crystal & system & method & remark & lowest-formation-energy charge state across the whole amorphous InGaZn$_{4}$O$_{7}$ band gap [e] \\
\hline
silicon substituting for hafnium near the interface of amorphous HfO$_{2}$ on amorphous InGaZn$_{4}$O$_{7}$ & 1.0 Å into the amorphous HfO2 from interface 1, at a site bonded to 7 O & r2SCAN meta-GGA & one site in one model; shallow levels aren't counted; includes a wider rearrangement of the stack & 0.00 \\